DFT results

Formula, Case, Functional, Remark, Result
vapor-phase conversion of RhCl(CO) and N2O to RhOCl(CO) and N2 via oxygen transfer, -, ωB97M-V//ωB97X-D3(BJ), this method missed its lab check on activation energies, "enthalpy of activation at 298 K (triplet pathway, from separated reactants) 91.4 kJ/mol"
gas-phase reaction BH3(thf) → BH3 + THF, thf: tetrahydrofuran, a collision-limit estimate on ωB97M-V//PBE0-D3(BJ), not checked against measurements, upper bound on log10(k∞/s⁻¹) at 200 °C 8.1; upper bound on log10(k∞/s⁻¹) at 300 °C 9.7; upper bound on log10(k∞/s⁻¹) at 400 °C 10.9